Simulation summary

## interstitial Rh atom in hydrogenated amorphous carbon (a-C:H) containing 36 at.% H, 0 charge state, average over supercells
DFT (r2SCAN) results
remark: the glass is a bond-switching model
Bader charge of Rh at the highest-energy point of the migration path: 0.29 e
net spin moment at the transition state of migration: 1 μ_B
distance from Rh to its nearest atom at the transition state of migration: 1.70 angstrom
strain energy of the glass at the transition state of migration: 1.48 eV

## bare Ta(110), surface Ta atom (bonded to 10 Ta, and to 2 F of the adsorbate; 0.1 Å above the adsorbate-free surface's top heavy atom; one of 3 alike) beside reacted SF6 (split into FS (on Ta) and 5 × F (on Ta)), coverage 0.81 per nm²
PBEsol ΔSCF on r2SCAN+rVV10 geometries results
remark: its lab check passed, but had no case like this; other products may be lower
E<sub>B</sub>(Ta 4f7/2) (E<sub>F</sub> = 0, calibrated to one experimental line): 22.34 eV
ΔBE(Ta 4f7/2) vs. the substrate peak: 0.78 eV

## amorphous oxide of In and Ga in the atomic ratio 1:1, Ga atom (bonded to 4 O; 3.45 Å from the defect) at an O vacancy holding one H (charge -1; as H on metal; the missing O was bonded to 2 In and 2 Ga; nearest metals Ga at 2.3 Å, In at 2.3 Å, Ga at 2.5 Å, In at 2.7 Å and Ga at 2.8 Å)
LAK on r2SCAN geometries results
remark: such values missed their lab check; a learned potential made the glass; it may ionize in a larger cell; metals trap two of the electrons, and in HSE06 such forms are almost never as stable as charge +1
⁷¹Ga C_Q: 19.6 MHz

## amorphous oxide of In and Ga in the atomic ratio 2:1, O atom (bonded to 2 In and 1 Ga; 2.98 Å from the defect) at an O vacancy holding one H (charge -1; as H on metal; the missing O was bonded to 2 In and 1 Ga; nearest metals Ga at 1.8 Å, In at 2.0 Å, In at 2.4 Å, In at 3.4 Å and In at 3.5 Å)
LAK on r2SCAN geometries results
remark: such values missed their lab check; a learned potential made the glass; it may ionize in a larger cell; metals trap two of the electrons, and in HSE06 such forms are almost never as stable as charge +1; includes a lasting rearrangement of the glass
C_Q (e²qQ/h) of ¹⁷O: 3.52 MHz

## silanol-terminated SiO<sub>2</sub>(101) in the α-cristobalite structure, α<sub>OH</sub> = 4.9 OH/nm² (single silanols only), reaction O-H* + SbBr3 → O-SbBr2* + HBr (first ligand exchange), 1.63 nm² slab cell
ωB97M-V//r2SCAN+rVV10 with a CCSD(T) cluster correction results
remark: not checked against measurements
binding energy before reaction (negative if bound): -0.72 eV
energy of the separated products relative to the separated reactants: 0.25 eV
pre-desorption reaction energy, from separated reactants to adsorbed products: -0.23 eV
energy needed to release the adsorbed product into the gas phase: 0.48 eV

## 4H-SiC (P6<sub>3</sub>mc), Ga-for-Si substitution adjacent to a Si antisite on the C site (Ga<sub>Si</sub>–Si<sub>C</sub>), 4H polytype, charge state 0, point group Cs
PBEsol at r2SCAN's lattice results
interatomic distance d_Si–Si from the defect Si, averaged over 3 adjacent Si atoms: 2.159 angstrom

## amorphous InGaZnO_x (In/Ga/Zn molar ratio 4/1/1), O atom (bonded to 2 In and 1 Ga; 3.76 Å from the defect) at interstitial H (charge +1; as a hydroxyl; nearest metals In at 2.5 Å, In at 2.5 Å, In at 2.8 Å, In at 3.0 Å and In at 3.3 Å)
LAK on r2SCAN geometries results
remark: such values missed their lab check; a learned potential made the glass
C_Q (e²qQ/h) of ¹⁷O: 5.43 MHz

## ordinary Hf-O bond near the o-phase Hf<sub>0.5</sub>Zr<sub>0.5</sub>O<sub>2</sub>(100)/a-SiO<sub>2</sub> interface, 0.2 Å into the orthorhombic Hf0.5Zr0.5O2 from interface 1, total charge 0, reaction: among the atoms of Hf-O + HF, a step that breaks Zr-O, Hf-O, Hf-O, Hf-O, Si-O and F-H and forms Zr-O, Hf-O, Hf-O, Si-F and O-H
HSE06 + transition-state theory with a kT/h prefactor results
remark: one path at one site in one model; a more direct path may be much lower; an end point may not be fully relaxed; the path dips below its end; not checked against measurements
log10 k_−1 (k_−1 in s⁻¹, reverse step, ZPE-corrected) at 125 °C: -5.4
log10 k_−1 (k_−1 in s⁻¹, reverse step, ZPE-corrected) at 400 °C: 2.3

## polar-face SiO<sub>2</sub>/4H-SiC structure with one C atom near the interface replaced by O, interface 1: SiO<sub>2</sub> on Si-face 4H-SiC(0001), depth in SiC: 0.5 Å, nearest neighbors of site: 4 Si
hybrid DFT (HSE06) results
remark: one site in one model; its depth differs with its charge; this method missed its lab check; includes rebonding
Franck–Condon level for 0 → +1 above the valence band top of 4H-SiC: 0.12 eV
Franck-Condon relaxation energy in charge state +1 after the vertical transition from 0: 1.85 eV
ΔQ between the relaxed geometries of charge states +1 and 0: 7.4 amu^½ Å

## c-In<sub>2</sub>O<sub>3</sub>, Mg-for-In substitution adjacent to a Zn-for-In substitution (Mg<sub>In</sub>–Zn<sub>In</sub>), charge -1, spin 1/2, on the In site with 6 O at a mean 2.18 Å and the In site with 6 O at a mean 2.19 Å, about C1 symmetry, nucleus: In with 6 O at 2.15 to 2.20 Å, 2.17 Å from the atom with the most spin
hybrid DFT (HSE06) results
remark: this charge is never the stable one; the isotropic part lacks core polarization
principal ¹¹⁵In hyperfine coupling constant of smallest magnitude: -109 MHz
indium-115 hyperfine tensor eigenvalue with the second-largest absolute value: -112 MHz
largest-magnitude principal value of the ¹¹⁵In hyperfine tensor: -119 MHz

## substitutional Si on Mo sites at the (114)[1-10] symmetric tilt grain boundary of C11b-MoSi<sub>2</sub>, one antisite atom per 0.81 nm², at an Mo site 2.1 Å from the boundary plane
DFT (r2SCAN) results
remark: not checked against measurements
energy change on moving the solute from a substitutional site in bulk MoSi<sub>2</sub> to the segregation site: -1.84 eV

## InGaZnO<sub>4</sub> quenched into the amorphous state at 3 K ps⁻¹, Ga atom (bonded to 4 O; 3.89 Å from the defect) at an O vacancy holding one H (charge -1; as H on metal; the missing O was bonded to 2 In and 1 Zn; nearest metals In at 1.8 Å, In at 1.9 Å, Zn at 2.2 Å, Ga at 3.3 Å and Zn at 3.5 Å)
HSE06 on r2SCAN geometries results
remark: such values missed their lab check; a learned potential made the glass; it may ionize in a larger cell; metals trap two of the electrons, and in HSE06 such forms are almost never as stable as charge +1
⁷¹Ga C_Q: -9.4 MHz

## CHOH adsorbed on Ru(10-15) already carrying 8.9 O adatoms per square nanometre, simulation cell of 1.35 nm² in the surface plane
rev-vdW-DF2 results
remark: the search may have missed a lower arrangement of the layer
total net Bader charge summed over the adsorbate atoms: 0.24 e
work function change upon adsorption, ΔΦ: -0.28 eV
highest harmonic wavenumber of the adsorbate: 2954 1/cm

## pristine rutile GeO<sub>2</sub>(110) after adsorption of 1.9 HF/nm², lateral cell area of 1.07 nm²
RPBE//r2SCAN+rVV10 results
remark: sensitive to the slab's thickness
ΔV<sub>vac</sub> relative to the unmodified surface, referenced to the bulk-like potential in the slab interior: -0.19 eV

## hydroxylated monoclinic HfO2(-111), with 2.3 terminal OH and 2.3 bridging OH per nm², Cl atom (in Cl3Ge; bonded to Ge) of reacted GeCl4 (split into Cl3Ge (on Hf and O) and Cl (on Hf)), coverage 0.76 per nm²
PBEsol ΔSCF on r2SCAN+rVV10 geometries results
remark: its lab check passed, but had no case like this; other products may be lower
Cl 2p3/2 binding energy (referenced to the vacuum level of the adsorbate-free surface, calibrated to one measured line): 203.66 eV

## gaseous Ga(iPr-guan)2Cl, from the crystal with space group P21/c, 4 formula units per primitive cell, hypothetical packing copied from the Al analogue
rev-vdW-DF2 results
permanent dipole moment: 5.08 D
⟨Ga–Cl⟩: 2.229 angstrom
⟨Ga–N⟩: 2.057 angstrom

## VSi<sub>2</sub> (P6<sub>2</sub>22), random distribution of silicon vacancies, 3.2 per 100 lattice sites, i.e. 5% of the Si sublattice, ferromagnetic initialization
DFT-PBEsol results
magnetic moment magnitude averaged over atoms: 0.00 μ_B
max. abs. site magnetic moment: 0.11 μ_B

## Gd-doped polar orthorhombic HfO<sub>2</sub> (Pca2₁) with Gd on 6.25% of cation sites and charge-compensating vacancies on 1.56% of O sites, (001)-oriented film at -1% epitaxial strain, biaxial, one Hf<sub>30</sub>Gd<sub>2</sub>O<sub>63</sub> special quasirandom structure, uniform switching through the Pbcm phase, oxygen ions passing through the cation planes
HSE06 on r2SCAN+rVV10 geometries results
remark: not checked against measurements
ferroelectric switching energy barrier: 181.6 meV per formula unit

## single Ag adatom at a densely packed step edge of Ni(100)
RPBE results
distance to the nearest Ni atom at the step's foot: 2.67 angstrom
Bader charge at the step's foot: 0.00 e
magnitude of the Hirshfeld spin moment at the step's foot: 0.03 μ_B

## Mo (Im-3m), (100) cleavage through a layer of interstitial H, Γ_H = 2.52 nm⁻² (1 per 4 primitive 2D cells), cell charge q = 0, cleaved between atomic planes spaced by 1.58 Å
r2SCAN+rVV10 on r2SCAN geometries results
remark: not checked against measurements; r2SCAN probably overstates the clean faces' magnetism
rigid ΔW<sub>sep</sub> per H atom (doped minus pure crystal): -1.67 eV
critical stress σ<sub>c</sub> for rigid cleavage, estimated at the r²SCAN peak-stress opening: 41.7 GPa
relative change in cohesive strength vs. the pure crystal (estimated at the r2SCAN peak-stress separation): -6.6 %

## zincblende BN, Ru-for-B substitution (Ru<sub>B</sub>), q = +1
HSE06 (partly with r2SCAN force constants) + T-matrix results
remark: not checked against measurements; the defect's scattering is probably a little low; a charged defect's resonance can depend on the cell's size; from a small supercell, whose images affect the defect strongly
f<sub>res</sub>,min from the phonon scattering phase shifts, sharp or broad resonance: 5.1 THz

## amorphous oxide of In and Ga in the atomic ratio 1:5, Ga atom (with a share of the trapped electrons; neighbours O at 1.86, 1.89 and 1.91 Å; nearest metal Ga at 2.38 Å; 1.63 Å from the defect) at an O vacancy holding one H (charge -1; as H on metal; the missing O was bonded to 1 In and 2 Ga; nearest metals Ga at 1.4 Å, Ga at 1.6 Å, In at 2.4 Å, Ga at 2.8 Å and Ga at 3.4 Å)
HSE06 ΔSCF on r2SCAN geometries results
remark: not checked against measurements; a learned potential made the glass; metals trap two of the electrons, and in HSE06 such forms are almost never as stable as charge +1; without the cell's charged background, about 0.2 eV higher per unit of positive charge
core-electron binding energy shift ΔCEBE of Ga 2p from the Ga mean in the defect-free film: -0.66 eV

## amorphous oxide of Ga and Zn in the atomic ratio 1:5, Ga atom (bonded to 4 O; 3.33 Å from the defect) at interstitial H (charge -1; as a hydroxyl; nearest metals Zn at 2.3 Å, Zn at 2.4 Å, Zn at 2.5 Å, Ga at 2.5 Å and Zn at 2.7 Å)
DFT (r2SCAN) results
remark: not checked against measurements; a learned potential made the glass; metals trap two of the electrons, and in HSE06 such forms are almost never as stable as charge +1; includes a lasting rearrangement of the glass; without the cell's charged background, about 0.2 eV higher per unit of positive charge; with the core hole its sign may differ
initial-state Ga 1s core-level binding energy shift relative to the Ga average in the defect-free film: 0.10 eV
initial-state Ga 1s core-level binding energy shift relative to the same atom in the defect-free structure: -0.14 eV

## a shorted capacitor of polar (Pca21) Hf0.5Zr0.5O2 (001) between Si-ended CoSi2(001) electrodes, 8 cation planes thick, ordered alloy, fluorite-type CoSi2 strained to fit the film, abrupt single-domain model, polarization counted from cubic fluorite, with 1/2 O added and 1/2 H added for each outermost cation at its top interface, polarized toward the top interface
RPBE on r2SCAN+rVV10 geometries results
remark: not checked against measurements; the electrode is strained by up to 5.1%; an electrode reconstructed
out-of-plane electric field E<sub>z</sub> inside the film (negative if antiparallel to P): -5.1 MV/cm

## near-interface V_O, amorphous Al<sub>2</sub>O<sub>3</sub> on 1L MoS<sub>2</sub>, in a-Al<sub>2</sub>O<sub>3</sub>, 6.3 Å from interface 2, site bonded to 3 Al, E<sub>F</sub> at the monolayer MoS<sub>2</sub> VBM, referenced to molecular O<sub>2</sub>
HISS results
remark: one site in one model; includes a wider rearrangement of the stack; not converged with the cell's size; not checked against measurements
formation energy of the 0 charge state: 5.66 eV

## polar orthorhombic (Pca21) ZrO2 with N on 1.56% of the anion sites and H on 1.56% of the anion sites, stress-free, Zr32O62NH cell
DFT (LDA) results
remark: not checked against measurements
a-axis lattice constant: 5.210 angstrom
lattice parameter b: 5.017 angstrom
c lattice parameter: 5.038 angstrom

## Au diffusion along the coincidence interface between Ir (111) and the O-terminated (0001) face of α-quartz SiO<sub>2</sub>, 13:4 surface unit cells, twist angle 13.9°, in-plane strain in SiO<sub>2</sub> of -0.4% and -0.4%
DFT (r2SCAN) results
remark: this method missed its lab check; an idealized interface
E<sub>segr</sub> vs the solute in its ground-state site in bulk Ir (<0 = bound): -1.56 eV

## wurtzite ZnO with Co on 16.7% of the cation sites, stress-free, one quasi-random Zn40Co8O48 cell
r2SCAN+rVV10 results
remark: not checked against measurements
a-axis lattice constant: 3.226 angstrom
c lattice parameter: 5.196 angstrom

## amorphous InGaZnO_x (In/Ga/Zn molar ratio 1/3/2), O atom (bonded to 1 In and 3 Zn; to 1 In and 2 Zn without the defect; 2.77 Å from the defect) at interstitial H (charge -1; as H on metal; nearest metals Ga at 1.8 Å, Zn at 1.8 Å, Zn at 2.8 Å, In at 2.9 Å and Ga at 3.1 Å)
LAK on r2SCAN geometries results
remark: such values missed their lab check; a learned potential made the glass; usually not the lowest form at this charge
C_Q (e²qQ/h) of ¹⁷O: -2.64 MHz

## wurtzite ZnO, clean (10-10) surface, ordered monolayer of the amine C8H19N (R-NH2 → RNH2*, R = octyl), 2.98 molecules/nm², 1 per cell
rev-vdW-DF2 results
remark: this kind of calculation missed its lab check; such changes were mostly too negative
work function shift relative to the uncoated surface, from the vacuum potential step in the absence of band bending: -2.06 eV

## amorphous InGaZnO_x (In/Ga/Zn molar ratio 10/1/1), O atom (bonded to 3 In and 1 Ga; 3.32 Å from the defect) at an O vacancy (charge 0; the missing O was bonded to 2 In, 1 Ga and 1 Zn; nearest metals In at 1.4 Å, Ga at 1.7 Å, In at 2.5 Å, Zn at 2.6 Å and In at 3.5 Å)
DFT (r2SCAN) results
remark: such values missed their lab check; a learned potential made the glass
C_Q (e²qQ/h) of ¹⁷O: 3.29 MHz
EFG tensor asymmetry: 0.47

## gas-phase ligand-exchange TS for GeH<sub>2</sub>Cl<sub>2</sub> + SiH<sub>4</sub> → GeH<sub>3</sub>Cl + SiH<sub>3</sub>Cl, S = 0 pathway
ωB97X-D3(BJ) results
length of the breaking Ge–Cl bond: 2.50 angstrom
Mayer bond index of the breaking Ge···Cl bond: 0.49
length of the breaking Si–H bond: 1.62 angstrom
Mayer bond index of the breaking Si···H bond: 0.48
forming Ge–H bond length: 1.67 angstrom
Mayer bond order of the developing germanium–hydrogen bond: 0.44